[LAK on r2SCAN geometries] amorphous InGaZnO4 (cooled at 270 K/ps), O atom (bonded to 3 Ga; 3.39 Å from the defect) at interstitial H (charge -1; as H on metal; nearest metals Zn at 1.7 Å, In at 1.9 Å, Ga at 2.9 Å, In at 3.1 Å and Ga at 3.5 Å) (remark: such values missed their lab check; a learned potential made the glass; usually not the lowest form at this charge; includes a lasting rearrangement of the glass): nuclear quadrupole coupling constant C_Q of ¹⁷O = 5.06 MHz